Task: estimate the DD-PBE0 on HSE06 geometries result for the V_Si-C_Si complex in Si (charge +1, spin 1/2, about C3v symmetry, nucleus: Si with 1 C at 1.91 Å and 3 Si at 2.38 to 2.41 Å, 1.91 Å from the atom with the most spin, mean of 3 alike) (remark: sensitive to the k-mesh).
Answer: net spin within the atom's Voronoi cell 0.009 electrons